Calculated properties

| formula | space group | method | result |
|---|---|---|---|
| Ca₃Pd₂Al₉ | Immm | r²SCAN | plasma frequency 3.85 eV; rms Fermi velocity 5.85 ×10⁵ m/s; resistivity times mean free path 20.4 ×10⁻¹⁶ Ω m²; lowest plasma frequency 3.57 eV; highest plasma frequency 4.13 eV; resistivity times mean free path along best axis 18.1 ×10⁻¹⁶ Ω m² |
| Ca₅YSe₆ | C2/m | r2SCAN+rVV10 | plasma frequency 2.82 eV; rms Fermi velocity 6.09 ×10⁵ m/s; resistivity times mean free path 38.3 ×10⁻¹⁶ Ω m²; lowest plasma frequency 2.73 eV; highest plasma frequency 2.98 eV; resistivity times mean free path along best axis 34.8 ×10⁻¹⁶ Ω m² |
| La₂Pd₃GaSi₄ | P-4m2 | r²SCAN | plasma frequency 4.58 eV; rms Fermi velocity 6.65 ×10⁵ m/s; resistivity times mean free path 16.4 ×10⁻¹⁶ Ω m²; lowest plasma frequency 2.47 eV; highest plasma frequency 5.33 eV; resistivity times mean free path along best axis 12.3 ×10⁻¹⁶ Ω m² |
| Y3Pd7Au2 | R-3m | r²SCAN | plasma frequency 2.94 eV; rms Fermi velocity 3.83 ×10⁵ m/s; resistivity times mean free path 23.2 ×10⁻¹⁶ Ω m²; lowest plasma frequency 2.72 eV; highest plasma frequency 3.35 eV; resistivity times mean free path along best axis 18.1 ×10⁻¹⁶ Ω m² |
| BaAgAu₂ | R-3m | r²SCAN | plasma frequency 4.14 eV; rms Fermi velocity 8.99 ×10⁵ m/s; resistivity times mean free path 26.9 ×10⁻¹⁶ Ω m²; lowest plasma frequency 2.30 eV; highest plasma frequency 4.80 eV; resistivity times mean free path along best axis 20.9 ×10⁻¹⁶ Ω m² |
| Mg₂PdSi | P6₃/mmc | r²SCAN | plasma frequency 5.02 eV; rms Fermi velocity 7.28 ×10⁵ m/s; resistivity times mean free path 16.4 ×10⁻¹⁶ Ω m²; lowest plasma frequency 3.16 eV; highest plasma frequency 5.73 eV; resistivity times mean free path along best axis 13.5 ×10⁻¹⁶ Ω m² |
| Mn₂GaS₄ | Fd-3m | r²SCAN | plasma frequency 1.95 eV; rms Fermi velocity 2.93 ×10⁵ m/s; resistivity times mean free path 39.8 ×10⁻¹⁶ Ω m²; spin polarisation of current 78 % |
| Ca₂IrGe₃ | Fmmm | r²SCAN | plasma frequency 3.11 eV; rms Fermi velocity 3.83 ×10⁵ m/s; resistivity times mean free path 21.4 ×10⁻¹⁶ Ω m²; lowest plasma frequency 1.93 eV; highest plasma frequency 3.65 eV; resistivity times mean free path along best axis 15.8 ×10⁻¹⁶ Ω m² |
| Sc₃Au₂Al | P4/mmm | r²SCAN | plasma frequency 4.04 eV; rms Fermi velocity 4.89 ×10⁵ m/s; resistivity times mean free path 15.6 ×10⁻¹⁶ Ω m²; lowest plasma frequency 2.95 eV; highest plasma frequency 4.48 eV; resistivity times mean free path along best axis 13.5 ×10⁻¹⁶ Ω m² |
| TiTa₂VC₄ | P2/m | r²SCAN | plasma frequency 3.74 eV; rms Fermi velocity 4.29 ×10⁵ m/s; resistivity times mean free path 16.4 ×10⁻¹⁶ Ω m²; lowest plasma frequency 3.30 eV; highest plasma frequency 4.16 eV; resistivity times mean free path along best axis 13.2 ×10⁻¹⁶ Ω m² |
| Sn6AsTe3S2 | C2/m | r2SCAN+rVV10 | plasma frequency 3.61 eV; rms Fermi velocity 6.78 ×10⁵ m/s; resistivity times mean free path 27.4 ×10⁻¹⁶ Ω m²; lowest plasma frequency 3.44 eV; highest plasma frequency 3.78 eV; resistivity times mean free path along best axis 25.1 ×10⁻¹⁶ Ω m² |
| Ag2AuSbSe4 | I-4 | r2SCAN+rVV10 | plasma frequency 0.25 eV; rms Fermi velocity 2.27 ×10⁵ m/s |
| MgAu₆Zn₂ | P-3m1 | r²SCAN | plasma frequency 7.94 eV; rms Fermi velocity 12.5 ×10⁵ m/s; resistivity times mean free path 9.93 ×10⁻¹⁶ Ω m²; lowest plasma frequency 7.38 eV; highest plasma frequency 8.20 eV; resistivity times mean free path along best axis 9.36 ×10⁻¹⁶ Ω m² |
| Pt5AlSb | P4/mmm | r²SCAN | plasma frequency 2.53 eV; rms Fermi velocity 4.98 ×10⁵ m/s; resistivity times mean free path 41.0 ×10⁻¹⁶ Ω m²; lowest plasma frequency 2.47 eV; highest plasma frequency 2.56 eV; resistivity times mean free path along best axis 37.7 ×10⁻¹⁶ Ω m² |
| TaNi₂B₄ | Immm | r²SCAN | plasma frequency 4.16 eV; rms Fermi velocity 3.88 ×10⁵ m/s; resistivity times mean free path 12.1 ×10⁻¹⁶ Ω m²; lowest plasma frequency 2.74 eV; highest plasma frequency 5.11 eV; resistivity times mean free path along best axis 7.87 ×10⁻¹⁶ Ω m² |
| AgInBi | Immm | r2SCAN+rVV10 | plasma frequency 6.70 eV; rms Fermi velocity 10.2 ×10⁵ m/s; resistivity times mean free path 11.9 ×10⁻¹⁶ Ω m²; lowest plasma frequency 5.68 eV; highest plasma frequency 7.63 eV; resistivity times mean free path along best axis 9.30 ×10⁻¹⁶ Ω m² |
| Pd₈Pt₂Sb | C2/m | r²SCAN | plasma frequency 3.53 eV; rms Fermi velocity 2.65 ×10⁵ m/s; resistivity times mean free path 12.7 ×10⁻¹⁶ Ω m²; lowest plasma frequency 3.12 eV; highest plasma frequency 3.75 eV; resistivity times mean free path along best axis 11.5 ×10⁻¹⁶ Ω m² |
| BaRhSi₃ | I4mm | r²SCAN | plasma frequency 4.02 eV; rms Fermi velocity 5.97 ×10⁵ m/s; resistivity times mean free path 19.6 ×10⁻¹⁶ Ω m²; lowest plasma frequency 3.93 eV; highest plasma frequency 4.19 eV; resistivity times mean free path along best axis 18.5 ×10⁻¹⁶ Ω m² |
| Cu₂SnO₃ | Imm2 | r²SCAN | plasma frequency 0.90 eV; rms Fermi velocity 1.49 ×10⁵ m/s; resistivity times mean free path 108 ×10⁻¹⁶ Ω m²; lowest plasma frequency 0.82 eV; highest plasma frequency 1.00 eV; resistivity times mean free path along best axis 74.5 ×10⁻¹⁶ Ω m² |
| ZrMnAl₂ | Cmcm | r²SCAN | plasma frequency 3.07 eV; rms Fermi velocity 4.69 ×10⁵ m/s; resistivity times mean free path 27.2 ×10⁻¹⁶ Ω m²; lowest plasma frequency 2.64 eV; highest plasma frequency 3.46 eV; resistivity times mean free path along best axis 22.3 ×10⁻¹⁶ Ω m² |
| Ti₅NbAl₆ | Immm | r²SCAN | plasma frequency 3.19 eV; rms Fermi velocity 3.36 ×10⁵ m/s; resistivity times mean free path 18.1 ×10⁻¹⁶ Ω m²; lowest plasma frequency 3.04 eV; highest plasma frequency 3.41 eV; resistivity times mean free path along best axis 14.8 ×10⁻¹⁶ Ω m² |
| Sc₆Co₅Pd | Cmmm | r²SCAN | plasma frequency 4.37 eV; rms Fermi velocity 5.69 ×10⁵ m/s; resistivity times mean free path 15.4 ×10⁻¹⁶ Ω m²; lowest plasma frequency 4.28 eV; highest plasma frequency 4.47 eV; resistivity times mean free path along best axis 14.7 ×10⁻¹⁶ Ω m² |
| Au₄InSn₁₂ | Im-3 | r²SCAN | plasma frequency 3.51 eV; rms Fermi velocity 5.51 ×10⁵ m/s; resistivity times mean free path 23.6 ×10⁻¹⁶ Ω m² |
| Li2MgIr | P-43m | r²SCAN | plasma frequency 5.32 eV; rms Fermi velocity 7.06 ×10⁵ m/s; resistivity times mean free path 13.0 ×10⁻¹⁶ Ω m² |
| gallium bismuthide (GaBi) | P4/nmm | r2SCAN+rVV10 | plasma frequency 7.56 eV; rms Fermi velocity 11.1 ×10⁵ m/s; resistivity times mean free path 10.5 ×10⁻¹⁶ Ω m²; lowest plasma frequency 3.42 eV; highest plasma frequency 8.94 eV; resistivity times mean free path along best axis 7.94 ×10⁻¹⁶ Ω m² |
| TiCrIr₂B₂ | P-62m | r²SCAN | plasma frequency 2.94 eV; rms Fermi velocity 3.53 ×10⁵ m/s; resistivity times mean free path 23.0 ×10⁻¹⁶ Ω m²; lowest plasma frequency 1.16 eV; highest plasma frequency 4.81 eV; resistivity times mean free path along best axis 9.47 ×10⁻¹⁶ Ω m² |
| Rh₃Zn₃Ga | Cmmm | r²SCAN | plasma frequency 5.12 eV; rms Fermi velocity 7.24 ×10⁵ m/s; resistivity times mean free path 14.4 ×10⁻¹⁶ Ω m²; lowest plasma frequency 4.91 eV; highest plasma frequency 5.49 eV; resistivity times mean free path along best axis 12.2 ×10⁻¹⁶ Ω m² |
| MgZr₄ | I4/m | r²SCAN | plasma frequency 2.92 eV; rms Fermi velocity 2.78 ×10⁵ m/s; resistivity times mean free path 17.4 ×10⁻¹⁶ Ω m²; lowest plasma frequency 2.83 eV; highest plasma frequency 3.08 eV; resistivity times mean free path along best axis 15.3 ×10⁻¹⁶ Ω m² |
| MgAg₂In | P6₃/mmc | r²SCAN | plasma frequency 6.71 eV; rms Fermi velocity 11.4 ×10⁵ m/s; resistivity times mean free path 13.0 ×10⁻¹⁶ Ω m²; lowest plasma frequency 5.15 eV; highest plasma frequency 7.37 eV; resistivity times mean free path along best axis 11.2 ×10⁻¹⁶ Ω m² |
| La₅Sb₂NSe | P4/mmm | r2SCAN+rVV10 | plasma frequency 2.86 eV; rms Fermi velocity 3.43 ×10⁵ m/s; resistivity times mean free path 22.5 ×10⁻¹⁶ Ω m²; lowest plasma frequency 1.75 eV; highest plasma frequency 3.28 eV; resistivity times mean free path along best axis 18.0 ×10⁻¹⁶ Ω m² |
| TiTa₂ | P4₂/mnm | r²SCAN | plasma frequency 1.94 eV; rms Fermi velocity 1.56 ×10⁵ m/s; resistivity times mean free path 22.7 ×10⁻¹⁶ Ω m²; lowest plasma frequency 1.73 eV; highest plasma frequency 2.29 eV; resistivity times mean free path along best axis 17.7 ×10⁻¹⁶ Ω m² |
| Pd4CuZn5 | P4/mmm | r²SCAN | plasma frequency 6.79 eV; rms Fermi velocity 10.1 ×10⁵ m/s; resistivity times mean free path 11.3 ×10⁻¹⁶ Ω m²; lowest plasma frequency 6.36 eV; highest plasma frequency 7.58 eV; resistivity times mean free path along best axis 9.82 ×10⁻¹⁶ Ω m² |